DFT-PBEsol run on monoclinic scandium aluminum tantalum oxide ScAlTa2O8 in P2, no. 3 finished: harmonic average of the effective mass of holes over crystal directions = 1.885 m₀, median of the optical transition energies = 7.907 eV
r²SCAN+rVV10 run on monoclinic cobalt gallium tin germanide Co3Ga2SnGe in C2/c, no. 15, ferromagnetic (remark: doubtful: it includes the strain energy of another functional's geometry) finished: ΔEf = -0.06 eV per atom
DFT-PBEsol run on wurtzite manganese telluride, (10-10) biaxial strain, ε = -1% (remark: not the ground state) finished: net magnetization = 2.46 μ_B/atom
MACE-MPA-0 (machine-learned potential) run on TlNO2 in P3121, -1.2% biaxial strain in the (0001) plane finished: cell volume per atom = 17.8 Å^3/atom
DFT-PBEsol run on orthorhombic calcium zinc oxide CaZnO2 in Pmmn, no. 59, (001) biaxial strain, ε = +1.2% finished: distance from zinc to the furthest atom in its first coordination sphere = 2.359 angstrom, ε⊥ (normal to the (001) plane) = -0.761 %
PBEsol+D3(BJ) run on rhombohedral cadmium bismuth sulfide CdBi2S4 in R-3m, no. 166 finished: cell volume per atom = 22.7 Å^3/atom
DFT-HSE06 run on hexagonal CrMoRu6 intermetallic in P-6m2, no. 187, +3% strain along [11-20], no Poisson relaxation finished: calculated E_gap = 0.00 eV
r²SCAN+D4 run on triclinic C16H4Br4N4 in P-1, no. 2, (100) biaxial strain, ε = +3.6% finished: cell volume per atom = 14.1 Å^3/atom
PBEsol+DMFT run on B2 CoGa in Pm-3m, +3.6% uniaxial strain along [001], other dimensions held finished: maximum PM-phase persistent d-shell moment = 0.231 μ_B, maximum instantaneous local moment of a d shell = 1.388 μ_B, mass enhancement factor = 1.569
WC run on monoclinic Co2V2O7 (cobalt pyrovanadate) in C2/c, no. 15 finished: maximum spin magnetic moment on a single atom = 2.477 μ_B
SOGGA run on tetragonal RuCo6Ni intermetallic in P4/mmm, no. 123 finished: net magnetization = 1.01 μ_B/atom
DFT-HSE06 run on tetragonal Rb2Al2PbSn intermetallic in P4mm, no. 99, +4.5% shear deformation between [110] and [001] finished: calculated E_gap = 0.00 eV
DFT-HSE06 run on rhombohedral Au2AgSn intermetallic in R3m, no. 160 finished: N(E) within ~0.2 eV of EF = 0.261 states/eV per atom
DFT-r2SCAN run on rhombohedral Fe3Co2Al3 intermetallic in R3m, no. 160, under 9 GPa (remark: doubtful) finished: N(E) within ~0.2 eV of EF = 0.517 states/eV per atom, spin polarization near the Fermi level = -5.24 %, maximum spin magnetic moment on a single atom = 2.683 μ_B
DFT-PBEsol run on monoclinic ordered K0.5Rb0.5CdCoCl6 in C2, no. 5 finished: calculated E_gap = 1.31 eV
PET-OMat-S (machine-learned potential) run on monoclinic Ta2NbMo6 intermetallic in C2/m, no. 12 (remark: without LO-TO splitting) finished: highest-frequency Γ mode without LO–TO splitting = 244 cm-1